Simulation summary

Within r2SCAN meta-GGA, AgY3Zn2 (P4/mmm) (remark: metallic, and in good metals electrons carry most of the heat) is found to have an electronic thermal conductivity κ_e at 300 K estimated using the Wiedemann-Franz law of 16 W/m·K, a ratio of bulk to shear moduli (K/G) of 1.97, a compressional wave velocity of 4.29 km s⁻¹, a sound velocity v_T (shear mode) of 2.36 km s⁻¹, an average speed of sound of 2.63 km s⁻¹, a Debye temperature of 276 K and a minimal lattice thermal conductivity (k_min) of 0.62 W/m·K.

Within r2SCAN meta-GGA, BaGaSn3 (I4mm) is found to have a Fermi-level density of states of 0.37 per eV per atom.